First-principles data

## SrPo (space group Fm-3m)
r2SCAN results
density ρ: 6.11 g/cc
decomposition energy ΔE_d (compound minus competing phases): -370 meV/atom
cohesive energy E_c: 3.76 eV per atom
experiment: density = 6.3 g/cm³ (halite type)

## zinc-blende AlAs (space group F-43m)
r2SCAN results
density ρ: 3.70 g/cc
decomposition energy ΔE_d (compound minus competing phases): -626 meV/atom
cohesive energy E_c: 3.86 eV per atom
experiment: density = 3.729 g/cm³ (300 K), cohesive energy = 774 kJ/mol (zincblende, heat of atomization at 298 K, from thermochemical data)